r2SCAN run on CaAgAu3P2 (Amm2) (remark: doubtful: the cell and its end members may not have kept one structure) finished: energy of mixing from CaAg4P2 and CaAu4P2 in the P42/mnm structure = -20.60 meV/atom
r2SCAN run on KTiS2 (R-3m) finished: volume = 20.5 Å³ per atom
HSE06 run on In2AsSb (P1), Ge substituting for Sb (site 1 of 2), 1 in 8 finished: calculated gap between filled and empty levels = 0.000 eV
r2SCAN run on Pb7SeTe6 (I4/mmm), neutral antisite lead on the tellurium sublattice (site 2 of 3), 28 atoms/cell finished: mean outward shift of the defect site's first shell of neighbours = 0.017 Å, largest shift of a host atom = 0.227 Å
r2SCAN run on Mg6MnGa2 (P-62m) (remark: not the ground state) finished: volume = 19.7 Å³ per atom
rMS-RPBEl run on AuAl (P4/nmm), (001)-oriented surface, 10.5 Å slab (remark: doubtful) finished: work function = 4.14 eV
r2SCAN+D3(BJ) run on NbWS3Te (Pm) finished: density of states within about 0.4 eV of the Fermi level = 0.419 states/eV per atom
r2SCAN+D3(BJ)+SOC run on SrIn2N2 (P63/mmc), (11-20)-oriented surface, 5.2 Å slab finished: surface energy = 1.47 J/m²
AM05 run on TiTaRu2 (Cmmm), neutral Ta vacancy (next to 8 Ru, 4 Ta and 2 Ti), 24-atom cell finished: density of states within about 0.4 eV of the Fermi level = 0.465 states/eV per atom
rVV10 run on ZrS2Br2 (P-1), 2D slab, N = 4 layers finished: hole mass (harmonic mean over directions) = 2.293 m_e
r2SCAN run on Co7Al (Fm-3m) finished: density of states within about 0.4 eV of the Fermi level = 0.722 states/eV per atom, spin polarisation near the Fermi level = -59.21 %, largest spin moment on one atom = 1.911 μB
PBEsol run on Au2Cu8Ge (C2/m), (100) surface, 12.6 Å film finished: work function = 4.96 eV